DFT results

crystal  space group  method  calculated energy band gap [eV]
monoclinic CuBSeS  Cc  DD-RSH-CAM with spin-orbit coupling  2.66